First-principles data

compound, symmetry, case, method, result
bixbyite In2O3, Ia-3, "Fe on In's site, charge +1, spin 2, on the In site with 6 O at a mean 2.19 Å, about C2 symmetry", r2SCAN on HSE06 geometries, total spin population on the Fe atoms 3.54 electrons; total spin population on the In atoms 0.04 electrons; total spin population on the O atoms 0.42 electrons
monoclinic zirconium dioxide, -, "point defect Fe_Zr, spin-5/2 center with charge +1 and roughly C1 symmetry", HSE06, total spin population on the Fe atoms 3.67 electrons; total spin population on the O atoms 1.33 electrons; total spin population on the Zr atoms 0.00 electrons
HfZrO4, Pc, "Fe on Hf's site, polar orthorhombic phase, Hf and Zr in alternate (001) planes, charge -1, spin 5/2, about C1 symmetry", HSE06, total spin population on the Fe atoms 4.32 electrons; total spin population on the Hf atoms 0.01 electrons; total spin population on the O atoms 0.65 electrons; total spin population on the Zr atoms 0.02 electrons
diamond cubic silicon, Fd-3m, "Fe_i–Zn_Si pair, -1 charge state, S = 3/2, near-C3v symmetry", r2SCAN on HSE06 geometries, total spin population on the Fe atoms 2.64 electrons; total spin population on the Si atoms 0.30 electrons; total spin population on the Zn atoms 0.06 electrons